First-principles data

Q: What does optB86b-vdW give for double-layer GaSe with no interlayer rotation at the halfway point of the slip between AbbA BccB and AbbA CaaC stacking orders (under a vertical pressure of 1 GPa, sites lettered from the bottom, anions in capitals) (remark: not checked against measurements; sensitive to the choice of valence shells)?
A: The energy (enthalpy) relative to AbbA BccB stacking is 23.60 meV per unit cell and the interlayer spacing between the facing atomic planes is 3.151 Å.

Q: What does optB86b-vdW give for a parallel bilayer of GaS in AbbA AbbA stacking (under a vertical pressure of 2 GPa, sites lettered from the bottom, anions in capitals) (remark: not checked against measurements)?
A: The energy (enthalpy) relative to AbbA BccB stacking is 147.49 meV per unit cell and the interlayer spacing between the facing atomic planes is 3.440 Å.